crystal  case  theory  remark  result
elementary step *ZnF → *Zn + *F on Pt(111)  -  harmonic transition-state theory on rev-vdW-DF2  this method missed its lab check on barriers  log10 of the forward rate constant in s⁻¹ at 200 °C -1.4; log10 of the forward rate constant in s⁻¹ at 300 °C 0.9; log10 of the forward rate constant in s⁻¹ at 400 °C 2.5; log10(k_rev/s⁻¹) at 300 °C, per site at unit coverages 11.6
the reaction (Cp)* → cyclo[CCHCHCHCH]* + H* on Cu(111)  -  harmonic transition-state theory on r²SCAN+rVV10//rev-vdW-DF2  the same calculation in rev-vdW-DF2 missed its lab check on barriers  log10 of the forward rate constant in s⁻¹ at 200 °C -5.5; log10 of the forward rate constant in s⁻¹ at 300 °C -2.3; log10 of the forward rate constant in s⁻¹ at 400 °C 0.0; log10(k_rev/s⁻¹) at 300 °C, per site at unit coverages 6.5
the reaction IrCl* → Ir* + Cl* on Ir(111) precovered with 3.9 N per nm²  1.03 nm² cell  harmonic transition-state theory on optB88-vdW//rev-vdW-DF2  the same calculation in rev-vdW-DF2 missed its lab check on clean surfaces' barriers  log10 of the forward rate constant in s⁻¹ at 200 °C -1.8; log10 of the forward rate constant in s⁻¹ at 300 °C 0.7; log10 of the forward rate constant in s⁻¹ at 400 °C 2.5; log10(k_rev/s⁻¹) at 300 °C, per site at unit coverages 9.9
surface reaction CH2NCCH* → CHCN* + CH2* on η2 CuAl(001) (Al/Cu termination, b < c < a setting)  -  harmonic transition-state theory on optB88-vdW//rev-vdW-DF2  the same calculation in rev-vdW-DF2 missed its lab check on barriers  log10 of the forward rate constant in s⁻¹ at 200 °C 2.2; log10 of the forward rate constant in s⁻¹ at 300 °C 4.4; log10 of the forward rate constant in s⁻¹ at 400 °C 5.9; log10(k_rev/s⁻¹) at 300 °C, per site at unit coverages -1.9; log₁₀ of the surface reaction probability per collision from the gas phase at 300 °C 0.0
Al(iPr-amd)(CH3)* → Al(CH3)* + iPr-amd* on Al-terminated NiAl(100)  iPr-amd: N,N'-diisopropylacetamidinate  harmonic transition-state theory on optB88-vdW//rev-vdW-DF2  the same calculation in rev-vdW-DF2 missed its lab check on barriers; DFT didn't follow the whole path  log10 of the forward rate constant in s⁻¹ at 200 °C 2.7; log10 of the forward rate constant in s⁻¹ at 300 °C 4.5; log10 of the forward rate constant in s⁻¹ at 400 °C 5.8; log10(k_rev/s⁻¹) at 300 °C, per site at unit coverages -1.1
reaction Ru(Me-amd)2(CO)2* → Ru(CH3NC(CH3)NCH2)(Me-amd)(CO)2* + H* on Ru(10-15) precovered with 5.9 CH3 per nm²  1.69 nm² cell, Me-amd: N,N'-dimethylacetamidinate  harmonic transition-state theory on optB88-vdW//rev-vdW-DF2  the same calculation in rev-vdW-DF2 missed its lab check on clean surfaces' barriers; the layer rearranges into a higher form than its reference, and a lower one may exist; the search may have missed a lower arrangement of the layer; may be too fast, as any rise to the separated fragments isn't counted  log10 of the forward rate constant in s⁻¹ at 200 °C 4.2; log10 of the forward rate constant in s⁻¹ at 300 °C 5.9; log10 of the forward rate constant in s⁻¹ at 400 °C 7.1; log10 γ (reaction probability per gas-phase collision with the surface, no blocking by the layer, 300 °C) -3.4
reaction MoO2(acac)2* → MoO2(CH3C(O)CHC(CH2)O)(acac)* + H* on Mo(321) precovered with 7.8 O per nm²  1.67 nm² cell, acac: acetylacetonate  harmonic transition-state theory on RPBE//rev-vdW-DF2  may be too fast, as any rise to the separated fragments isn't counted  log10 of the forward rate constant in s⁻¹ at 200 °C -3.8; log10 of the forward rate constant in s⁻¹ at 300 °C -1.2; log10 of the forward rate constant in s⁻¹ at 400 °C 0.6; log10 γ (reaction probability per gas-phase collision with the surface, no blocking by the layer, 300 °C) -15.0
conversion of surface-bound H2O to surface-bound OH and one H adatom on Rh(111) with acac preadsorbed at an areal density of 1.9 nm⁻²  1.57 nm² cell, acac: acetylacetonate  harmonic transition-state theory on optB88-vdW//rev-vdW-DF2  the same calculation in rev-vdW-DF2 missed its lab check on clean surfaces' barriers  log10 of the forward rate constant in s⁻¹ at 200 °C 3.7; log10 of the forward rate constant in s⁻¹ at 300 °C 5.3; log10 of the forward rate constant in s⁻¹ at 400 °C 6.5; log10(k_rev/s⁻¹) at 300 °C, per site at unit coverages 7.1
the reaction MoCl4* → MoCl3* + Cl* on Si-terminated tetragonal MoSi2(112) precovered with 5.6 I per nm²  1.24 nm² cell  harmonic transition-state theory on RPBE//rev-vdW-DF2  the surface itself rearranges; the layer rearranges into a higher form than its reference, and a lower one may exist; the barrier may be too high, as the path starts above the reactants' lowest state; the saddle has no imaginary mode on a rigid slab; the search may have missed a lower arrangement of the layer; may be too fast, as any rise to the separated fragments isn't counted; the reactant is unbound in this method, so this means little  log10 of the forward rate constant in s⁻¹ at 200 °C 2.2; log10 of the forward rate constant in s⁻¹ at 300 °C 3.9; log10 of the forward rate constant in s⁻¹ at 400 °C 5.1
reaction H2* → 2 H* on Ru/Si-terminated CsCl-type RuSi(110) precovered with 14.4 Si per nm²  simulation cell of 0.97 nm² in the surface plane  harmonic transition-state theory on optB88-vdW//rev-vdW-DF2  the same calculation in rev-vdW-DF2 missed its lab check on clean surfaces' barriers  log10 of the forward rate constant in s⁻¹ at 200 °C 0.7; log10 of the forward rate constant in s⁻¹ at 300 °C 2.2; log10 of the forward rate constant in s⁻¹ at 400 °C 3.3; log₁₀ of the surface reaction probability per collision from the gas phase at 300 °C -9.3
the reaction cyclo[CCCHCHCH]* → cyclo[CCCCHCH]* + H* on Si/Ti-terminated Ti5Si3(0001)  -  harmonic transition-state theory on RPBE//rev-vdW-DF2  the program warned about an electronic state  log10 of the forward rate constant in s⁻¹ at 200 °C -0.9; log10 of the forward rate constant in s⁻¹ at 300 °C 1.6; log10 of the forward rate constant in s⁻¹ at 400 °C 3.3; log10(k_rev/s⁻¹) at 300 °C, per site at unit coverages -5.9
reaction Mo(N(CH3)2)3(NH3)* → Mo(HN(CH3)2)(N(CH3)2)2(NH2)* on Mo/N-terminated β-Mo2N(001)  -  harmonic transition-state theory on r²SCAN+rVV10//rev-vdW-DF2  the same calculation in rev-vdW-DF2 missed its lab check on barriers; only an estimate, as no saddle converged; further bonds break past the saddle  log10 of the forward rate constant in s⁻¹ at 200 °C 2.7; log10 of the forward rate constant in s⁻¹ at 300 °C 4.5; log10 of the forward rate constant in s⁻¹ at 400 °C 5.8; log10 of the reverse rate constant in s⁻¹ at 300 °C 0.3
surface step CpAlCl2(a) → AlCl2(a) + Cp(a) on an IrAl(110) slab terminated by both Al and Ir  -  harmonic transition-state theory on RPBE//rev-vdW-DF2  an adsorbate's ring lies on the surface, and has nearly left its metal  log10 of the forward rate constant in s⁻¹ at 200 °C 6.2; log10 of the forward rate constant in s⁻¹ at 300 °C 7.7; log10 of the forward rate constant in s⁻¹ at 400 °C 8.7
elementary step *Si3H8 → *SiH3SiH2SiH2 + *H on Si-terminated C54-TiSi2(111) in the presence of 4.4 preadsorbed CH3CH(CH3)O per nm²  simulation cell of 1.36 nm² in the surface plane  harmonic transition-state theory on r²SCAN+rVV10//rev-vdW-DF2  the same calculation in rev-vdW-DF2 missed its lab check on clean surfaces' barriers; the surface itself rearranges; the layer rearranges into a lower form than its reference; an adsorbed state may be short-lived; it may split as it lands; the layer has a lower arrangement that the search missed; the saddle has no imaginary mode on a rigid slab; counts from the reactant's rearranged layer; the top may be too high, as its layer is in a higher form than the reactant's; the search may have missed a lower arrangement of the layer; the barrier may be too low, as DFT didn't follow the whole path  log10 of the forward rate constant in s⁻¹ at 200 °C -9.6; log10 of the forward rate constant in s⁻¹ at 300 °C -6.4; log10 of the forward rate constant in s⁻¹ at 400 °C -4.2
reaction Al(N(CH3)2)Cl* → AlCl* + N(CH3)2* on Al/Cu-terminated θ-CuAl2(101)  -  harmonic transition-state theory on r²SCAN+rVV10//rev-vdW-DF2  the same calculation in rev-vdW-DF2 missed its lab check on barriers  log10 of the forward rate constant in s⁻¹ at 200 °C 4.0; log10 of the forward rate constant in s⁻¹ at 300 °C 5.6; log10 of the forward rate constant in s⁻¹ at 400 °C 6.8; log10(k_rev/s⁻¹) at 300 °C, per site at unit coverages 6.5
reaction Hf(HCl)(NH2)Cp2Cl* → Hf(NH2)Cp2Cl* + HCl* on Hf/N-terminated HfN(100)  -  harmonic transition-state theory on optB88-vdW//rev-vdW-DF2  the same calculation in rev-vdW-DF2 missed its lab check on barriers; an adsorbate's ring lies on the surface, and has nearly left its metal; only an estimate, as no saddle converged; a reactant or product has no intact minimum; further bonds break past the saddle  log10 of the forward rate constant in s⁻¹ at 200 °C 11.7; log10 of the forward rate constant in s⁻¹ at 300 °C 11.7; log10 of the forward rate constant in s⁻¹ at 400 °C 11.8
reaction Mo(CH3NCH2)(N(CH3)2)* → Mo(N(CH3)2)* + CH3NCH2* on Si-terminated Mo3Si(110) precovered with 14.8 Si per nm²  simulation cell of 1.35 nm² in the surface plane  harmonic transition-state theory on rev-vdW-DF2  this method missed its lab check on clean surfaces' barriers; the surface itself rearranges; the layer has a lower arrangement that the search missed; the saddle has no imaginary mode on a rigid slab  log10 of the forward rate constant in s⁻¹ at 200 °C 7.7; log10 of the forward rate constant in s⁻¹ at 300 °C 8.7; log10 of the forward rate constant in s⁻¹ at 400 °C 9.3; log10(k_rev/s⁻¹) at 300 °C, per site at unit coverages 1.1
reaction Ru(C6H6)(chd)* → Ru(chd)* + C6H6* on Al-terminated RuAl(100) precovered with 1.9 CH3CH(CH2)CH3 per nm²  1.61 nm² cell, chd: 1,3-cyclohexadiene  harmonic transition-state theory on RPBE//rev-vdW-DF2  only an estimate, as no saddle converged; may be too fast, as any rise to the separated fragments isn't counted; the reactant is unbound in this method, so this means little  log10 of the forward rate constant in s⁻¹ at 200 °C -3.2; log10 of the forward rate constant in s⁻¹ at 300 °C -0.2; log10 of the forward rate constant in s⁻¹ at 400 °C 1.9
the reaction SiCl2* → SiCl* + Cl* on Ni/Si-terminated NiSi(111) precovered with 3.5 Cl per nm²  1.16 nm² cell  harmonic transition-state theory on r²SCAN+rVV10//rev-vdW-DF2  the same calculation in rev-vdW-DF2 missed its lab check on clean surfaces' barriers; the saddle has no imaginary mode on a rigid slab; the surface itself rearranges  log10 of the forward rate constant in s⁻¹ at 200 °C 10.6; log10 of the forward rate constant in s⁻¹ at 300 °C 10.9; log10 of the forward rate constant in s⁻¹ at 400 °C 11.2; log10(k_rev/s⁻¹) at 300 °C, per site at unit coverages 4.6
the reaction SiF3N(CH3)2* → SiF2N(CH3)2* + F* on Si-terminated HfSi(210) (axes b < c < a)  -  harmonic transition-state theory on RPBE//rev-vdW-DF2  the barrier may be too low, as DFT didn't follow the whole path; DFT didn't follow the whole path; the reactant is unbound in this method, so this means little  log10 of the forward rate constant in s⁻¹ at 200 °C 7.6; log10 of the forward rate constant in s⁻¹ at 300 °C 8.4; log10 of the forward rate constant in s⁻¹ at 400 °C 8.9
surface reaction SiI2N(C(CH3)(NCH(CH3)2))(CH(CH3)2)(ads) → iPr-amd(ads) + SiI2(ads) on the Co/Si termination of CoSi2(110)  iPr-amd: N,N'-diisopropylacetamidinate  harmonic transition-state theory on r²SCAN+rVV10//rev-vdW-DF2  the same calculation in rev-vdW-DF2 missed its lab check on barriers; further bonds break past the saddle  log10 of the forward rate constant in s⁻¹ at 200 °C 5.2; log10 of the forward rate constant in s⁻¹ at 300 °C 6.4; log10 of the forward rate constant in s⁻¹ at 400 °C 7.3
Si2Cl6(ads) → SiCl2SiCl3(ads) + Cl(ads) on iPr-amd-precovered (1.3 nm⁻²) Co/Si-terminated CoSi(100)  1.56 nm² cell, iPr-amd: N,N'-diisopropylacetamidinate  harmonic transition-state theory on optB88-vdW//rev-vdW-DF2  the same calculation in rev-vdW-DF2 missed its lab check on clean surfaces' barriers; may be too fast, as any rise to the separated fragments isn't counted  log10 of the forward rate constant in s⁻¹ at 200 °C 12.3; log10 of the forward rate constant in s⁻¹ at 300 °C 12.3; log10 of the forward rate constant in s⁻¹ at 400 °C 12.4; log10 γ (reaction probability per gas-phase collision with the surface, no blocking by the layer, 300 °C) 0.0
NbCl5* → NbCl4* + Cl* on NbSi2(10-12), Si-terminated, 3.3 N(CH3)2 nm⁻² precoverage  simulation cell of 1.53 nm² in the surface plane  harmonic transition-state theory on RPBE//rev-vdW-DF2  the layer rearranges into a higher form than its reference, and a lower one may exist; the saddle has no imaginary mode on a rigid slab; the surface itself rearranges; the search may have missed a lower arrangement of the layer; may be too fast, as any rise to the separated fragments isn't counted; the reactant is unbound in this method, so this means little  log10 of the forward rate constant in s⁻¹ at 200 °C 10.2; log10 of the forward rate constant in s⁻¹ at 300 °C 10.6; log10 of the forward rate constant in s⁻¹ at 400 °C 10.9
reaction Ni(iPr-dad)* → Ni(CH3CH(CH3)NCHCHNC(CH3)CH3)* + H* on Al-terminated Ni2Al3(10-11)  iPr-dad: 1,4-diisopropyl-1,4-diazabutadiene  harmonic transition-state theory on optB88-vdW//rev-vdW-DF2  the same calculation in rev-vdW-DF2 missed its lab check on barriers  log10 of the forward rate constant in s⁻¹ at 200 °C 5.1; log10 of the forward rate constant in s⁻¹ at 300 °C 6.5; log10 of the forward rate constant in s⁻¹ at 400 °C 7.5; log10(k_rev/s⁻¹) at 300 °C, per site at unit coverages 6.6
reaction Sc(Me-amd)Cp2* → Sc(Me-amd)(Cp)* + (Cp)* on Al/Sc-terminated Al3Sc(111) precovered with 15.3 Al per nm²  2.03 nm² cell, Me-amd: N,N'-dimethylacetamidinate  harmonic transition-state theory on optB88-vdW//rev-vdW-DF2  the same calculation in rev-vdW-DF2 missed its lab check on clean surfaces' barriers; the surface itself rearranges; the layer rearranges into a higher form than its reference, and a lower one may exist; the path may rise further; only an estimate, as no saddle converged; may be too fast, as any rise to the separated fragments isn't counted  log10 of the forward rate constant in s⁻¹ at 200 °C 2.6; log10 of the forward rate constant in s⁻¹ at 300 °C 4.2; log10 of the forward rate constant in s⁻¹ at 400 °C 5.3; log₁₀ of the surface reaction probability per collision from the gas phase at 300 °C -4.0